Simulation summary

pristine TiN(100), reaction Ru(acac)2(CO)2 → C12H13O6Ru* + H* (by C-H scission, with the H going to the surface's N; Ru(acac)2(CO)2 = bis(acetylacetonato)dicarbonylruthenium), A = 1.78 nm² per cell by r2SCAN+rVV10 => net Bader charge of the reacting Ti atom at the TS 1.98 e, net Bader charge of the reacting N atom at the TS -1.71 e, net Bader charge of the reacting C atom at the TS -0.31 e, net Bader charge of the reacting H atom at the TS 0.31 e